{"compound": "cupric oxide (CuO)", "space_group": "P42/mmc", "method": "BLYP", "remark": "doubtful: it includes the strain energy of another functional's geometry", "energy of formation [eV per atom]": -0.64, "expt.": "CuO (tenorite, C2/c): formation enthalpy = -37.6 kcal/mol, or -0.815 eV/atom (298 K)"}
{"compound": "tetragonal tungsten trioxide", "space_group": "P4/nmm", "system": "+3% uniaxial strain along [110]", "method": "PET-MAD-S 1.6 (machine-learned potential)", "lowest optical phonon at the zone centre (negative if imaginary) [cm⁻¹]": -289.6}